{"formula": "CuGa2AsSe2", "sg": "I-4m2", "case": "holes", "xc": "HSE06 + SOC", "absolute Seebeck coefficient S(T = 600 K) at doping level N = 1e+18 cm⁻³ [μV/K]": 593, "absolute Seebeck coefficient S(T = 600 K) at doping level N = 1e+19 cm⁻³ [μV/K]": 397, "absolute Seebeck coefficient S(T = 600 K) at doping level N = 1e+20 cm⁻³ [μV/K]": 218, "absolute Seebeck coefficient S(T = 600 K) at doping level N = 1e+21 cm⁻³ [μV/K]": 89}
{"formula": "NbO(AsO4)", "sg": "P4/n", "case": "holes", "xc": "HSE06 + SOC", "absolute Seebeck coefficient S(T = 600 K) at doping level N = 1e+18 cm⁻³ [μV/K]": 825, "absolute Seebeck coefficient S(T = 600 K) at doping level N = 1e+19 cm⁻³ [μV/K]": 627, "absolute Seebeck coefficient S(T = 600 K) at doping level N = 1e+20 cm⁻³ [μV/K]": 429, "absolute Seebeck coefficient S(T = 600 K) at doping level N = 1e+21 cm⁻³ [μV/K]": 232}
{"formula": "CaMgSi2O6 diopside", "case": "free holes", "xc": "HSE06 + SOC", "absolute Seebeck coefficient S(T = 600 K) at doping level N = 1e+18 cm⁻³ [μV/K]": 787, "absolute Seebeck coefficient S(T = 600 K) at doping level N = 1e+19 cm⁻³ [μV/K]": 589, "absolute Seebeck coefficient S(T = 600 K) at doping level N = 1e+20 cm⁻³ [μV/K]": 391, "absolute Seebeck coefficient S(T = 600 K) at doping level N = 1e+21 cm⁻³ [μV/K]": 198}
{"formula": "byströmite (MgSb2O6)", "case": "free holes", "xc": "r2SCAN + SOC", "absolute Seebeck coefficient S(T = 600 K) at doping level N = 1e+18 cm⁻³ [μV/K]": 643, "absolute Seebeck coefficient S(T = 600 K) at doping level N = 1e+19 cm⁻³ [μV/K]": 445, "absolute Seebeck coefficient S(T = 600 K) at doping level N = 1e+20 cm⁻³ [μV/K]": 252, "absolute Seebeck coefficient S(T = 600 K) at doping level N = 1e+21 cm⁻³ [μV/K]": 92}
{"formula": "F5 K2 Y1", "sg": "Pnma", "case": "free holes", "xc": "HSE06 + SOC", "remark": "The holes are so heavy that they may hop rather than move in bands, which the calculation assumes", "absolute Seebeck coefficient S(T = 600 K) at doping level N = 1e+18 cm⁻³ [μV/K]": 835, "absolute Seebeck coefficient S(T = 600 K) at doping level N = 1e+19 cm⁻³ [μV/K]": 637, "absolute Seebeck coefficient S(T = 600 K) at doping level N = 1e+20 cm⁻³ [μV/K]": 438, "absolute Seebeck coefficient S(T = 600 K) at doping level N = 1e+21 cm⁻³ [μV/K]": 239}
{"formula": "Ba5Ti2N6", "sg": "P-1", "case": "electrons", "xc": "r2SCAN + SOC", "absolute Seebeck coefficient S(T = 600 K) at doping level N = 1e+18 cm⁻³ [μV/K]": -596, "absolute Seebeck coefficient S(T = 600 K) at doping level N = 1e+19 cm⁻³ [μV/K]": -399, "absolute Seebeck coefficient S(T = 600 K) at doping level N = 1e+20 cm⁻³ [μV/K]": -208, "absolute Seebeck coefficient S(T = 600 K) at doping level N = 1e+21 cm⁻³ [μV/K]": -65}
{"formula": "matlockite-type PrOCl", "case": "n-type conduction", "xc": "r2SCAN + SOC", "absolute Seebeck coefficient S(T = 600 K) at doping level N = 1e+18 cm⁻³ [μV/K]": -501, "absolute Seebeck coefficient S(T = 600 K) at doping level N = 1e+19 cm⁻³ [μV/K]": -305, "absolute Seebeck coefficient S(T = 600 K) at doping level N = 1e+20 cm⁻³ [μV/K]": -130}
{"formula": "MgHfO3", "sg": "R-3", "case": "holes", "xc": "HSE06 + SOC", "absolute Seebeck coefficient S(T = 600 K) at doping level N = 1e+18 cm⁻³ [μV/K]": 876, "absolute Seebeck coefficient S(T = 600 K) at doping level N = 1e+19 cm⁻³ [μV/K]": 677, "absolute Seebeck coefficient S(T = 600 K) at doping level N = 1e+20 cm⁻³ [μV/K]": 479, "absolute Seebeck coefficient S(T = 600 K) at doping level N = 1e+21 cm⁻³ [μV/K]": 279}
{"formula": "Hg2 Se3 Zn1", "sg": "Cc", "case": "n-type conduction", "xc": "r2SCAN + SOC", "remark": "The undoped crystal's own electrons and holes change the coefficient by 10 μV/K or more up to 10¹⁸ per cm³ at 600 K and up to 10¹⁹ at 900 K, and the second set's often at heavier doping and lower temperature too. Those values hang on the gap, and on giving electrons and holes the same relaxation time. r2SCAN usually makes a gap too narrow. HSE06 gives these bands a gap of 0.47 eV", "absolute Seebeck coefficient S(T = 600 K) at doping level N = 1e+18 cm⁻³ [μV/K]": -84, "absolute Seebeck coefficient S(T = 600 K) at doping level N = 1e+19 cm⁻³ [μV/K]": -77}
{"formula": "Be2 La2 O5", "sg": "C2/c", "case": "free holes", "xc": "HSE06 + SOC", "absolute Seebeck coefficient S(T = 600 K) at doping level N = 1e+18 cm⁻³ [μV/K]": 716, "absolute Seebeck coefficient S(T = 600 K) at doping level N = 1e+19 cm⁻³ [μV/K]": 518, "absolute Seebeck coefficient S(T = 600 K) at doping level N = 1e+20 cm⁻³ [μV/K]": 323, "absolute Seebeck coefficient S(T = 600 K) at doping level N = 1e+21 cm⁻³ [μV/K]": 148}
{"formula": "L12 LuAl3", "sg": "Pm-3m", "case": "free holes", "xc": "r2SCAN + SOC", "remark": "The undoped crystal's own electrons and holes change the coefficient by 10 μV/K or more up to 10²¹ per cm³ at 300 K, up to 10²¹ at 600 K and up to 10²¹ at 900 K, and the second set's often at heavier doping and lower temperature too. Those values, of which some even have their sign reversed, hang on the overlap, and on giving electrons and holes the same relaxation time. r2SCAN can close a real gap. HSE06 gives these bands no gap", "absolute Seebeck coefficient S(T = 600 K) at doping level N = 1e+18 cm⁻³ [μV/K]": 0, "absolute Seebeck coefficient S(T = 600 K) at doping level N = 1e+19 cm⁻³ [μV/K]": 0, "absolute Seebeck coefficient S(T = 600 K) at doping level N = 1e+20 cm⁻³ [μV/K]": 0, "absolute Seebeck coefficient S(T = 600 K) at doping level N = 1e+21 cm⁻³ [μV/K]": 0}
{"formula": "Ge1 Pt1 Se1", "sg": "Pca21", "case": "n-type conduction", "xc": "r2SCAN + SOC", "remark": "The undoped crystal's own electrons and holes change the coefficient by 10 μV/K or more up to 10¹⁸ per cm³ at 600 K and up to 10¹⁹ at 900 K, and the second set's often at heavier doping and lower temperature too. Those values hang on the gap, and on giving electrons and holes the same relaxation time. r2SCAN usually makes a gap too narrow. HSE06 gives these bands a gap of 0.86 eV", "absolute Seebeck coefficient S(T = 600 K) at doping level N = 1e+18 cm⁻³ [μV/K]": -478, "absolute Seebeck coefficient S(T = 600 K) at doping level N = 1e+19 cm⁻³ [μV/K]": -298, "absolute Seebeck coefficient S(T = 600 K) at doping level N = 1e+20 cm⁻³ [μV/K]": -141, "absolute Seebeck coefficient S(T = 600 K) at doping level N = 1e+21 cm⁻³ [μV/K]": -66}
{"formula": "ordered CuIn0.5Ga0.5TeSe", "sg": "C2", "case": "free holes", "xc": "HSE06 + SOC", "absolute Seebeck coefficient S(T = 600 K) at doping level N = 1e+18 cm⁻³ [μV/K]": 530, "absolute Seebeck coefficient S(T = 600 K) at doping level N = 1e+19 cm⁻³ [μV/K]": 338, "absolute Seebeck coefficient S(T = 600 K) at doping level N = 1e+20 cm⁻³ [μV/K]": 180, "absolute Seebeck coefficient S(T = 600 K) at doping level N = 1e+21 cm⁻³ [μV/K]": 79}
{"formula": "Cl3 Cs1 Pd1", "sg": "Ibam", "case": "n-type conduction", "xc": "r2SCAN + SOC", "absolute Seebeck coefficient S(T = 600 K) at doping level N = 1e+18 cm⁻³ [μV/K]": -759, "absolute Seebeck coefficient S(T = 600 K) at doping level N = 1e+19 cm⁻³ [μV/K]": -560, "absolute Seebeck coefficient S(T = 600 K) at doping level N = 1e+20 cm⁻³ [μV/K]": -362, "absolute Seebeck coefficient S(T = 600 K) at doping level N = 1e+21 cm⁻³ [μV/K]": -159}
{"formula": "rhombohedral LaGaO3", "sg": "R-3c", "case": "holes", "xc": "r2SCAN + SOC", "absolute Seebeck coefficient S(T = 600 K) at doping level N = 1e+18 cm⁻³ [μV/K]": 826, "absolute Seebeck coefficient S(T = 600 K) at doping level N = 1e+19 cm⁻³ [μV/K]": 628, "absolute Seebeck coefficient S(T = 600 K) at doping level N = 1e+20 cm⁻³ [μV/K]": 429, "absolute Seebeck coefficient S(T = 600 K) at doping level N = 1e+21 cm⁻³ [μV/K]": 234}
{"formula": "Cd2 Hg1 Te3", "sg": "Cmc21", "case": "free holes", "xc": "HSE06 + SOC", "absolute Seebeck coefficient S(T = 600 K) at doping level N = 1e+18 cm⁻³ [μV/K]": 544, "absolute Seebeck coefficient S(T = 600 K) at doping level N = 1e+19 cm⁻³ [μV/K]": 350, "absolute Seebeck coefficient S(T = 600 K) at doping level N = 1e+20 cm⁻³ [μV/K]": 172, "absolute Seebeck coefficient S(T = 600 K) at doping level N = 1e+21 cm⁻³ [μV/K]": 51}
{"formula": "N3 W1 Y1", "sg": "Ama2", "case": "n-type conduction", "xc": "r2SCAN + SOC", "absolute Seebeck coefficient S(T = 600 K) at doping level N = 1e+18 cm⁻³ [μV/K]": -614, "absolute Seebeck coefficient S(T = 600 K) at doping level N = 1e+19 cm⁻³ [μV/K]": -415, "absolute Seebeck coefficient S(T = 600 K) at doping level N = 1e+20 cm⁻³ [μV/K]": -219, "absolute Seebeck coefficient S(T = 600 K) at doping level N = 1e+21 cm⁻³ [μV/K]": -51}
{"formula": "Bi2 S1 Te2", "sg": "P21/m", "case": "free holes", "xc": "r2SCAN + SOC", "remark": "The undoped crystal's own electrons and holes change the coefficient by 10 μV/K or more up to 10¹⁹ per cm³ at 300 K, up to 10²⁰ at 600 K and up to 10²¹ at 900 K, and the second set's often at heavier doping and lower temperature too. Those values, of which some even have their sign reversed, hang on the gap, and on giving electrons and holes the same relaxation time. r2SCAN usually makes a gap too narrow. HSE06 gives these bands a gap of 0.18 eV", "absolute Seebeck coefficient S(T = 600 K) at doping level N = 1e+18 cm⁻³ [μV/K]": -159, "absolute Seebeck coefficient S(T = 600 K) at doping level N = 1e+19 cm⁻³ [μV/K]": -145, "absolute Seebeck coefficient S(T = 600 K) at doping level N = 1e+20 cm⁻³ [μV/K]": 58, "absolute Seebeck coefficient S(T = 600 K) at doping level N = 1e+21 cm⁻³ [μV/K]": 108}
{"formula": "MgBeTe2", "sg": "Pmn21", "case": "electrons", "xc": "HSE06 + SOC", "absolute Seebeck coefficient S(T = 600 K) at doping level N = 1e+18 cm⁻³ [μV/K]": -500, "absolute Seebeck coefficient S(T = 600 K) at doping level N = 1e+19 cm⁻³ [μV/K]": -308, "absolute Seebeck coefficient S(T = 600 K) at doping level N = 1e+20 cm⁻³ [μV/K]": -155, "absolute Seebeck coefficient S(T = 600 K) at doping level N = 1e+21 cm⁻³ [μV/K]": -56}
{"formula": "Ag5 As1 F2 O4", "sg": "Amm2", "case": "n-type conduction", "xc": "r2SCAN + SOC", "remark": "The undoped crystal's own electrons and holes change the coefficient by 10 μV/K or more up to 10¹⁹ per cm³ at 300 K, up to 10¹⁹ at 600 K and up to 10²⁰ at 900 K, and the second set's often at heavier doping and lower temperature too. Those values hang on the gap, and on giving electrons and holes the same relaxation time. r2SCAN usually makes a gap too narrow. HSE06 gives these bands a gap of 1.15 eV", "absolute Seebeck coefficient S(T = 600 K) at doping level N = 1e+18 cm⁻³ [μV/K]": -70, "absolute Seebeck coefficient S(T = 600 K) at doping level N = 1e+19 cm⁻³ [μV/K]": -80, "absolute Seebeck coefficient S(T = 600 K) at doping level N = 1e+20 cm⁻³ [μV/K]": -90}
{"formula": "Na1 S2 Y1", "sg": "R-3m", "case": "free holes", "xc": "r2SCAN + SOC", "absolute Seebeck coefficient S(T = 600 K) at doping level N = 1e+18 cm⁻³ [μV/K]": 719, "absolute Seebeck coefficient S(T = 600 K) at doping level N = 1e+19 cm⁻³ [μV/K]": 521, "absolute Seebeck coefficient S(T = 600 K) at doping level N = 1e+20 cm⁻³ [μV/K]": 329, "absolute Seebeck coefficient S(T = 600 K) at doping level N = 1e+21 cm⁻³ [μV/K]": 156}
{"formula": "O5 Sr1 Ti2", "sg": "C2", "case": "free holes", "xc": "r2SCAN + SOC", "absolute Seebeck coefficient S(T = 600 K) at doping level N = 1e+18 cm⁻³ [μV/K]": 730, "absolute Seebeck coefficient S(T = 600 K) at doping level N = 1e+19 cm⁻³ [μV/K]": 532, "absolute Seebeck coefficient S(T = 600 K) at doping level N = 1e+20 cm⁻³ [μV/K]": 332, "absolute Seebeck coefficient S(T = 600 K) at doping level N = 1e+21 cm⁻³ [μV/K]": 126}
{"formula": "La2 O4", "sg": "C2/m", "case": "free holes", "xc": "r2SCAN + SOC", "absolute Seebeck coefficient S(T = 600 K) at doping level N = 1e+18 cm⁻³ [μV/K]": 799, "absolute Seebeck coefficient S(T = 600 K) at doping level N = 1e+19 cm⁻³ [μV/K]": 601, "absolute Seebeck coefficient S(T = 600 K) at doping level N = 1e+20 cm⁻³ [μV/K]": 404, "absolute Seebeck coefficient S(T = 600 K) at doping level N = 1e+21 cm⁻³ [μV/K]": 219}
{"formula": "BaPtF6", "sg": "R-3m", "case": "electrons", "xc": "r2SCAN + SOC", "absolute Seebeck coefficient S(T = 600 K) at doping level N = 1e+18 cm⁻³ [μV/K]": -841, "absolute Seebeck coefficient S(T = 600 K) at doping level N = 1e+19 cm⁻³ [μV/K]": -642, "absolute Seebeck coefficient S(T = 600 K) at doping level N = 1e+20 cm⁻³ [μV/K]": -445, "absolute Seebeck coefficient S(T = 600 K) at doping level N = 1e+21 cm⁻³ [μV/K]": -250}